DFT results

Formula	Case	Functional	Remark	Shortest nonbonded distance from adsorbate S to surface H [Å]
HexSH adsorbed on Si(100)-(2×1), with one H on each dimer atom	coverage 0.85 per nm², intact	r2SCAN+rVV10	-	2.75
BuSH adsorbed on β-Si3N4(0001) with 6.0 NH2 and 6.0 NH per nm²	coverage 0.67 per nm², intact	r2SCAN+rVV10	-	2.71
PhSH adsorbed on Si0.5Ge0.5(100)-(2×1), with one H on each dimer atom	molecularly adsorbed at 0.82 per nm²	r2SCAN+rVV10	one random arrangement of the alloy	2.85